DFT results

| crystal | space group | case | theory | remark | result |
|---|---|---|---|---|---|
| AlSbSe3 | C2/m | - | rVV10 | - | orientationally averaged effective hole mass (harmonic average) 0.838 m_e; Voigt–Reuss–Hill shear modulus 9.06 GPa; isotropic Young's modulus in the Voigt–Reuss–Hill (VRH) scheme 24.07 GPa; polycrystalline Poisson's ratio ν (Hill average) 0.329 |
| CsMg4PAs2 | P4/mmm | - | vdW-DF3-opt1 | - | orientationally averaged effective hole mass (harmonic average) 0.538 m_e; Voigt–Reuss–Hill shear modulus 22.76 GPa; isotropic Young's modulus in the Voigt–Reuss–Hill (VRH) scheme 55.06 GPa; elastic stiffness coefficient c11 84.69 GPa; elastic stiffness coefficient c12 16.17 GPa |
| FrPtH | Cmcm | - | r2SCAN+rVV10 | doubtful | orientationally averaged effective hole mass (harmonic average) 0.681 m_e |
| CsMgAgTe2 | I-4m2 | - | TASK | doubtful | orientationally averaged effective hole mass (harmonic average) 0.660 m_e |
| LiNbPtZn | F-43m | - | DFT (LDA) | - | orientationally averaged effective hole mass (harmonic average) 0.202 m_e; Voigt–Reuss–Hill shear modulus 82.69 GPa; isotropic Young's modulus in the Voigt–Reuss–Hill (VRH) scheme 216.3 GPa; elastic stiffness coefficient c11 239.3 GPa; elastic stiffness coefficient c12 161.9 GPa |
| ordered MgTe0.5Se0.5 | P4/mmm | 1:1 superlattice | WC | doubtful | orientationally averaged effective hole mass (harmonic average) 0.322 m_e |
| RbK2Nb3O9 | P3m1 | - | DFT-r2SCAN | doubtful | orientationally averaged effective hole mass (harmonic average) 1.706 m_e |
| RbLiZrF6 | P312 | - | SCAN+rVV10 | doubtful | orientationally averaged effective hole mass (harmonic average) 5.439 m_e |
| ordered Ba2NBr0.5I0.5 | R-3m | - | DFT (LDA) | - | orientationally averaged effective hole mass (harmonic average) 1.193 m_e |
| MgSiO3 | C2/m | - | AM05 | - | orientationally averaged effective hole mass (harmonic average) 2.598 m_e |
| ordered Cd1.5Zn0.5SnO3 | C2 | - | DFT-r2SCAN | doubtful | orientationally averaged effective hole mass (harmonic average) 1.022 m_e |
| CuAlSTe | I212121 | - | vdW-DF2 | doubtful | orientationally averaged effective hole mass (harmonic average) 0.338 m_e |
| GaAl2N3 | I-4m2 | (001) in-plane biaxial strain of -3% | MS2 | doubtful | orientationally averaged effective hole mass (harmonic average) 0.569 m_e |
| Rb2PtO2 | Immm | - | DFT-PBEsol | - | orientationally averaged effective hole mass (harmonic average) 1.413 m_e; Voigt–Reuss–Hill shear modulus 26.15 GPa; isotropic Young's modulus in the Voigt–Reuss–Hill (VRH) scheme 68.68 GPa; polycrystalline Poisson's ratio ν (Hill average) 0.313; longitudinal wave speed cL in a polycrystal 3.595 km s⁻¹ |
| HfH2SeS | C2/m | - | r2SCAN+D3(BJ)-ATM | - | orientationally averaged effective hole mass (harmonic average) 0.311 m_e; formation energy referenced to the C2/m phases of HfH2Se2 and HfH2S2 0.988 meV/atom |
| BiSeO | I4/mmm | - | DFT-PBEsol | doubtful: the gap is so narrow that the bands may be inverted | orientationally averaged effective hole mass (harmonic average) 0.587 m_e |
| Mg4STe3 | Pmn21 | - | SCAN+rVV10 | - | orientationally averaged effective hole mass (harmonic average) 0.781 m_e |
| RbKPdBr4 | Pmmm | - | MVS | doubtful | orientationally averaged effective hole mass (harmonic average) 3.891 m_e |
| Li2ZnGeS4 | I-42m | - | DFT-HSE06 | doubtful | orientationally averaged effective hole mass (harmonic average) 0.684 m_e |
| InAl2GaBAs5 | Cm | - | r2SCAN+SOC | - | orientationally averaged effective hole mass (harmonic average) 0.182 m_e; formation energy referenced to the Imm2 phases of InAl2B2As5 and InAl2Ga2As5 16.22 meV/atom |
| AuCu2VSe4 | P-42m | - | BLYP | - | orientationally averaged effective hole mass (harmonic average) 0.648 m_e |
| rock-salt CsF | - | [001] axis strained uniaxially by +0.8% | DFT-r2SCAN | doubtful | orientationally averaged effective hole mass (harmonic average) 1.959 m_e |
| MgSn2S2Se | Immm | - | DFT-r2SCAN | doubtful: the gap is so narrow that the bands may be inverted | orientationally averaged effective hole mass (harmonic average) 0.195 m_e |
| Y2ZnTiO6 | R-3 | - | r2SCAN+D3(BJ)-ATM | - | orientationally averaged effective hole mass (harmonic average) 1.042 m_e |
| ordered Ba0.5Ca0.5Ag2S2 | C2/m | - | r2SCAN+D3(BJ) | - | orientationally averaged effective hole mass (harmonic average) 0.521 m_e |
| Sr4S3Se | Pm-3m | - | DFT-PBEsol | - | orientationally averaged effective hole mass (harmonic average) 0.465 m_e; Voigt–Reuss–Hill shear modulus 33.12 GPa; isotropic Young's modulus in the Voigt–Reuss–Hill (VRH) scheme 81.69 GPa; elastic stiffness coefficient c11 118.3 GPa; elastic stiffness coefficient c12 17.44 GPa |
| NaAlS2 | C2 | - | rSCAN | - | orientationally averaged effective hole mass (harmonic average) 1.939 m_e |
| NaAlTe2 | C2 | - | mTASK | - | orientationally averaged effective hole mass (harmonic average) 1.368 m_e |
| Zn2SiO4 | Pbam | - | r2SCAN+rVV10 | - | orientationally averaged effective hole mass (harmonic average) 1.176 m_e |
| Ag3Al2GaSe6 | C2 | - | DFT-r2SCAN | - | orientationally averaged effective hole mass (harmonic average) 0.334 m_e; highest zone-center phonon frequency of the computed cell 377.8 cm⁻¹; formation energy referenced to the P-4m2 phases of AgAlSe2 and AgGaSe2 0.998 meV/atom |
| Sr3SSe2 | P-3m1 | - | DFT-PBEsol | - | orientationally averaged effective hole mass (harmonic average) 0.458 m_e; Voigt–Reuss–Hill shear modulus 30.82 GPa; isotropic Young's modulus in the Voigt–Reuss–Hill (VRH) scheme 76.08 GPa; elastic stiffness coefficient c11 86.38 GPa; elastic stiffness coefficient c12 24.40 GPa |
| AgZn2AlS4 | I-42m | - | DFT-PBEsol | - | orientationally averaged effective hole mass (harmonic average) 0.532 m_e; Voigt–Reuss–Hill shear modulus 28.06 GPa; isotropic Young's modulus in the Voigt–Reuss–Hill (VRH) scheme 75.08 GPa; elastic stiffness coefficient c11 100.5 GPa; elastic stiffness coefficient c12 65.21 GPa; elastic stiffness coefficient c13 66.00 GPa |